Calculated properties

When the band of the bend of CH bonded to two C and Hf (mixed with the C-C stretch of CH bonded to two C and Hf; the 3rd highest in wavenumber of 6 such; 2 modes per cell) at the reacting site before the step O-Hf(C5H5)(NMe2)(OH)* + H2O → O-Hf(C5H5)(OH)2* + HNMe2 (earlier: HfCp(NMe2)3 binds at O-H and loses NMe2 as HNMe2, then H2O replaces the grafted group's NMe2 with OH, releasing HNMe2) on α-cristobalite SiO2(101) with 4.9 single silanols per nm² (1.6 nm² cell) is calculated with rev-vdW-DF2 (remark: not checked against measurements), the infrared band strength per cell for out-of-plane polarisation is 0.3 km/mol. We ran DFT-PBEsol on the band of the bend of SiH bonded to three Si (4 modes per cell) at the reacting site after the step SiH2Cl2(g) → SiH2Cl* + Cl* (at two bonded surface atoms (bare Si and bare Ge)) on otherwise H-covered Si(110) (1.3 nm² cell) (remark: not checked against measurements; the product may have lower forms) and found that its infrared band strength per cell for out-of-plane polarisation is 1.0 km/mol.